GGA-PBEsol predicts that cubic barium aluminum niobate (Fm-3m, cubic) (uniaxial [111] strain of +1%) has a ΔE vs. the undeformed cell of 1.184 meV per atom and a uniaxial stress σ (positive in tension) of 3.023 GPa.

GGA-PBEsol gives hexagonal PtAuGa (P63/mmc, hexagonal) a ΔH_f of -0.26 eV/atom.

GW (G0W0 from PBEsol) predicts that K4SSe (P4/mmm) has a calculated E_g of 3.70 eV.

HISS gives rhombohedral Ba2OsBiO6 (R-3, rhombohedral) (remark: not the ground state) a lowest ω_opt(Γ) (< 0 if imaginary) of 33.59 cm⁻¹.

GGA-PBEsol gives hexagonal BaNi3Ag2 (P6/mmm, hexagonal) a lowest ω_opt(Γ) (< 0 if imaginary) of 22.68 cm⁻¹.

PET-OMat-S (machine-learned potential) gives Ag2Pt3Zn (P4/mmm) an atomic volume of 15.9 Å³/atom.

HSE06+BSE gives ScO2 (Immm) a lowest direct exciton binding energy of 1.403 eV and a refractive index at λ = 589 nm from the Bethe–Salpeter equation of 2.184.

optPBE-vdW predicts that orthorhombic MoZr2N (Immm, orthorhombic) has an atomic volume of 16.9 Å³/atom.

GW (G0W0 from r²SCAN) gives monoclinic PNO (Cc, monoclinic) a calculated E_g of 7.75 eV.

vdW-DF3-opt1 gives L21 NbRu2Al (remark: without LO-TO splitting) an ω_max(Γ) of 302 cm⁻¹.

DD-r²SCANH gives YInS3 (Cmc21) a calculated lowest direct bandgap of 3.415 eV.

PET-OMAD-S (machine-learned potential) gives tetragonal LaRh2GeP (I4mm, tetragonal) a lowest ω_opt(Γ) (< 0 if imaginary) of 111.5 cm⁻¹.